Computed values

formula; case; theory; remark; harmonic wavenumber [cm-1]; anharmonic wavenumber (Morse estimate) [cm-1]; harmonic wavenumber with D in place of H [cm-1]
α-cristobalite SiO₂(101) slab bearing 4.9 single silanols (≡Si-OH) per square nanometer of surface; "band of the O-H stretch of OH bonded to Hf (the highest in wavenumber of 3 such; one mode per cell) at the reacting site before the step Hf-O-H* + Ti(OMe)4 → Hf-O-Ti(OMe)3* + MeOH (earlier: HfCl4 binds at O-H and loses Cl as HCl, then H2O replaces the grafted group's Cl with OH, releasing HCl (three times)), in-plane cell area of 1.6 nm²"; r2SCAN+rVV10; such values missed their lab check in r2SCAN+rVV10; 3928; 3743; 2864